Calculated properties

CuCrSnTe4 (copper chromium tin telluride) (Imma) by r²SCAN -> enthalpy of formation -0.27 eV atom⁻¹
Mg4ZnO5 (C2/m) by HSE -> enthalpy of formation -2.52 eV atom⁻¹
monoclinic In2Ge2O7 by r²SCAN -> enthalpy of formation -1.82 eV atom⁻¹
Ca5TeS4 (I4/mmm) by r²SCAN -> enthalpy of formation -2.29 eV atom⁻¹
Sc3Ni3Al (Cmcm) by r²SCAN -> enthalpy of formation -0.53 eV atom⁻¹
Sb4Se3S3 (Pmc2_1) by r2SCAN+rVV10 -> enthalpy of formation -0.30 eV atom⁻¹
pyrochlore Cd2Sb2O7 by HSE -> enthalpy of formation -1.37 eV atom⁻¹
Y2OS2 (C2/m) by r²SCAN -> enthalpy of formation -2.88 eV atom⁻¹
CsTe2S4 (P2_1/c) by r²SCAN -> enthalpy of formation -0.30 eV atom⁻¹
CsBaI3 (Pnma) by r²SCAN -> enthalpy of formation -1.98 eV atom⁻¹
SrIr2P2 (strontium iridium phosphide) (P3_221) by r²SCAN -> enthalpy of formation -1.04 eV atom⁻¹
Y2Ir2O7 (Fd-3m), no spin by r²SCAN -> enthalpy of formation -2.30 eV atom⁻¹
intermetallic VFe4Co (P3m1) by r²SCAN -> enthalpy of formation -0.13 eV atom⁻¹
Lu2MgTe4 (lutetium magnesium telluride) (Fd-3m) by r2SCAN0 -> enthalpy of formation -1.56 eV atom⁻¹
gibbsite Al(OH)3 by r2SCAN+rVV10 -> enthalpy of formation -1.92 eV atom⁻¹; vs lab value: formation enthalpy = -1300 kJ/mol (gibbsite (hydrargillite), 298 K)
CrSe2 (chromium selenide) (P-3m1) by r²SCAN -> enthalpy of formation -0.65 eV atom⁻¹